We ran hybrid DFT (HSE06) on Pd4Si4Zr3 (Immm, No. 71) and found that its formation energy from the elements is -1.1 eV atom⁻¹.

We ran r2SCAN+rVV10 on ordered CdS0.75Se0.25 (Pmm2, No. 25) and found that its ρ is 5.761 g/cm^3, its ⟨dNN⟩ is 2.669 angstrom, its a is 3.764 angstrom, its lattice parameter b is 3.835 angstrom, its c-axis lattice parameter is 12.48 angstrom and its average distance from the Cd site to its 5 nearest neighbors is 2.704 angstrom.

When Ni2ScTi (P4/mmm, No. 123) is calculated with DFT (r2SCAN), the DOS near EF (about ±0.2 eV) is 0.891 states/eV per atom and the average vF is 3.544 10⁵ m/s.

When Ge4MoNb4TaZr2 (I4mm, No. 107) is calculated with PET-OMAD-S (machine-learned potential), the mean atomic volume is 17 Å³ per atom.

When TaNbPd3 (P4mm) (on the lattice of TaNbNi3) is calculated with DFT (PBEsol), the DOS near EF (about ±0.2 eV) is 0.661 states/eV per atom.

We ran HSE06+D3 on C14H14Cl2N2O4Pt (C2/c, No. 15) (at 3 GPa) and found that its calculated lowest direct band-gap energy E_dir is 3.428 eV and its direction-averaged hole mass mh (harmonic mean) is 3.002 m_0.

We ran MS-B86bl on BeZn3Se4 (P-43m) (-3% uniaxial strain along [001]) and found that its mean atomic volume is 21 Å³ per atom.

We ran vdW-DF on HNaSn (P21/m, No. 11) and found that its mean atomic volume is 23 Å³ per atom.

We ran DFT (r2SCAN) on GaPRh5 (P4/mmm, No. 123) and found that its mean atomic volume is 14 Å³ per atom.

When AuF6NiRb2 (Fm-3m, No. 225) is calculated with TASK, the DOS near EF (about ±0.2 eV) is 0.162 states/eV per atom, the electron spin polarization in an energy window around EF is 99.95 % and the largest atomic spin magnetic moment is 1.495 μB.

We ran DFT (PBEsol) on HfV2SiC4 (P3m1) (at 8 GPa) and found that its mean atomic volume is 11 Å³ per atom.

When CoGa5Zr (P4/mmm, No. 123) is calculated with DFT (PBEsol), the calculated Eg is 0.0 eV.